DFT results

formula & case & method & remark & result \\
\hline
dehydrated amorphous SiO2 with strained, exposed Si sites and 1.4 free OH/nm² & C atom (bonded to H, 2 C and Mo; one of 12 alike) of intact adsorbed Mo(C6H6)2, adsorbed at a surface density of 0.69 × 10¹⁴ per cm² & r2SCAN+rVV10 & one small patch, and a learned potential made the glass; the surface is metastable, as it has a lower form & bond length C-H 1.08 Å; shortest bond length C-C 1.40 Å; longest bond length C-C 1.42 Å; bond length C-Mo 2.32 Å; height above the adsorbate-free surface's top heavy atom 0.6 Å \\
pristine Ru(0001) & C atom (bonded to H, 2 C and Ru; one of 5 alike) of intact adsorbed RuCp2, adsorbed at a surface density of 0.99 × 10¹⁴ per cm² & r2SCAN+rVV10 & partly dissociated, with a bond stretched by over 18% & bond length C-H 1.08 Å; shortest bond length C-C 1.42 Å; longest bond length C-C 1.44 Å; bond length C-Ru 2.23 Å; height above the adsorbate-free surface's top heavy atom 4.2 Å \\
clean (110) surface of GaAs & C atom (in C2H5; bonded to 2 H and C, and to Ga of the surface) of reacted GaEt3 (split into C4H10Ga (on As) and C2H5 (on Ga)), adsorbed at a surface density of 0.74 × 10¹⁴ per cm² & r2SCAN+rVV10 & other products may be lower & bond length C-H 1.09 Å; bond length C-C 1.52 Å; bond length C-Ga (to the surface) 1.98 Å; height above the adsorbate-free surface's top heavy atom 1.6 Å \\
bare TiN(100) & C atom (in C4H10AlO; bonded to H, O and 2 C) of the adsorbed product of the step AlMe2(OiPr) → AlMe(OiPr)* + Me*, coverage 0.86 per nm² & r2SCAN+rVV10 & the program warned about the relaxation's electronic state; the product may have lower forms & bond length C-H 1.10 Å; bond length C-O 1.42 Å; bond length C-C 1.52 Å; height above the adsorbate-free surface's top heavy atom 3.0 Å \\